Simulation summary

B2H6 adsorbed on Si(100)-(2×1), with one F on each dimer atom, coverage 0.85 per nm², intact
functional: rev-vdW-DF2//r2SCAN+rVV10
remark: not checked against measurements
adsorption energy (negative if bound): -0.21 eV

surface reaction SiH3CH3* → CH3* + SiH3* over Si-terminated C54-phase TiSi2(111) pre-covered by 10.3 Cl atoms per square nanometre, slab area 1.36 × 10⁻¹⁴ cm² per cell
functional: harmonic transition-state theory on rev-vdW-DF2
remark: this method missed its lab check on clean surfaces' barriers; the surface itself rearranges; the layer rearranges into a lower form than its reference; the layer has a lower arrangement that the search missed; the barrier may be too high, as the path starts above the reactants' lowest state; counts from the reactant's rearranged layer; the top may be too high, as its layer is in a higher form than the reactant's; may include a further rebuilding of the surface
log10 of the forward rate constant in s⁻¹ (200 °C): -18.4
log10 of the forward rate constant in s⁻¹ (300 °C): -13.4
log10 of the forward rate constant in s⁻¹ (400 °C): -9.9

alpha-GaN, V_{Ga}–Be_{Ga} pair, net spin moment: 2 μB for charge +2, 1 μB for charge +1
functional: HISS
remark: the same atoms are lower as another defect; such barriers missed their lab check, and real ones can be far lower
Marcus capture barrier (electron capture at charge +2): 1.65 eV
classical capture barrier from the configuration-coordinate curves (hole capture at charge +1): 0.03 eV
Marcus capture barrier (hole capture at charge +1): 0.03 eV

adsorbate-free Mo(110), loss peak (mostly the symmetric C-H stretch of CH3 bonded to O) in the infrared difference spectrum (after less before, reacting groups only, field normal to the surface, 20 cm-1 line width) of the step OMe* → O* + CH3* (earlier: OMe is adsorbed alone), computational cell 1.1 nm² in area
functional: r2SCAN+rVV10
remark: such values missed their lab check in r2SCAN+rVV10; the product may have lower forms
harmonic wavenumber: 2999 cm-1

beta-Si3N4 (P63/m), Rh on Si's site, charge -1, spin 1, about C1 symmetry, nucleus: Si with 4 N at 1.66 to 1.75 Å, 3.11 Å from the atom with the most spin
functional: PBEsol on HSE06 geometries
remark: the isotropic part lacks core polarization
isotropic ²⁹Si hyperfine coupling a: -9.37 MHz
axial ²⁹Si hyperfine coupling b (A∥ = a + 2b): 0.64 MHz

theta-Al2O3, Hf_{Al}–Hf_{Al} pair, lowest-energy configuration for each charge state
functional: HSE06
remark: not checked against measurements
relaxation volume (charge 0): 21.1 Å³
slope of the formation energy with tensile biaxial strain in the (001) plane (charge 0): -437 meV/%
slope of the formation energy with tensile strain under uniaxial stress along [100] (charge 0): -51 meV/%

Ga2O3 (R-3c), corundum-type structure, in shear on (0001) along [2-1-10], other stresses relaxed
functional: PBEsol
true shear stress (at 1.4% shear strain): 1.10 GPa
true shear stress (at 3.5% shear strain): 2.72 GPa
true shear stress (at 7% shear strain): 5.30 GPa
true shear stress (at 10.5% shear strain): 7.52 GPa
true shear stress (at 12.2% shear strain): 8.40 GPa
true shear stress (at 14% shear strain): 9.08 GPa

a Ge dangling bond (backed by three Si) near the interface of SiO2 on relaxed Si0.75Ge0.25(001), 0.5 Å into the Si0.75Ge0.25 from interface 2, total charge 0, reaction: Ge-H → bare Ge + H in a nearby bond
functional: RPBE
remark: one path at one site in one model; more than one step, with one saddle converged; the same calculation in HSE06 missed its lab check
forward barrier: 2.00 eV

Si–H bond scission by HF(aq) in the Si(SiH3)3–H cluster model of Si, 1 explicit waters beyond the reactants, c(etchant) = 1 mol/L, direct, no adduct
functional: DLPNO-CCSD(T)/CBS//B3LYP-D4 plus ωB97M-V/SMD solvation
remark: this method missed its lab check
Gibbs energy barrier at 25 °C (largest rise from the reactants or any minimum reached first): 168.6 kJ/mol
log10 of the Eyring rate per bond in s⁻¹ (25 °C, 1 mol/L of etchant): -16.8

bare InP(110) surface, C atom (in CH3; bonded to 3 H, and to In of the surface) of the adsorbed product of the step AlMe3 → AlMe2* + Me*, at a coverage of 0.68/nm²
functional: PBEsol ΔSCF on r2SCAN+rVV10 geometries
remark: its lab check passed, but had no case like this; the product may have lower forms
core-level C 1s binding energy (from the vacuum level of the adsorbate-free surface, calibrated to one measured line): 287.95 eV

a-In-Ga-O (cation ratio In:Ga = 1:1), In atom (bonded to 4 O; 3.32 Å from the defect) at an O vacancy with one H 2.1 Å away (charge -1; as H on metal; the missing O was bonded to 1 In and 2 Ga; the metals nearest to the vacant site are Ga at 1.4 Å, In at 1.7 Å, Ga at 2.5 Å, Ga at 3.4 Å and Ga at 3.4 Å)
functional: r²SCAN
remark: not checked against measurements; a learned potential made the glass; the structure isn't a minimum in HSE06; metals trap two of the electrons, and in HSE06 such forms are almost never as stable as charge +1; without the cell's charged background, about 0.2 eV higher per unit of positive charge; with the core hole its sign may differ
initial-state In 1s binding-energy shift (relative to its element's mean in the defect-free film): 0.57 eV
initial-state In 1s binding-energy shift (relative to the same atom without the defect): -0.17 eV

hydroxylated monoclinic HfO2(-111), with 2.3 terminal OH and 2.3 bridging OH per nm², reaction Fe(CO)5 → Fe(CO)4* + CO (neutral ligand's displacement), 1.31 nm² cell
functional: transition-state theory on ωB97M-V//r2SCAN+rVV10
remark: not checked against measurements; its electronic state is in doubt
log10 of the rate constant of crossing the barrier in s⁻¹ (from the adsorbed state, 300 °C): -0.1
log10 of the rate constant of crossing the barrier in s⁻¹ (from the adsorbed state, 400 °C): 1.9